The reaction O-[C4H12NSi]* + HfCl4 → O-HfCl3* + [C4H12NSi]Cl at a full inhibitor layer of bis(dimethylamino)dimethylsilane (bound by SiMe2(NMe2)2 + H* → SiC4H12N* + C2H7N; 2.0 per nm²), less one molecule per cell, on β-Si3N4(0001) surface with OH and NH densities of 6.0 and 6.0 nm⁻², respectively (A = 1.50 nm², P = 10 Pa) was studied in transition-state theory on optB88-vdW//r2SCAN+rVV10 (remark: not checked against measurements; the slab has a lower form; with estimated vibrations), where its lg(k/s⁻¹) for the reaction starting from the adsorbed state, 250 °C equals -22.5.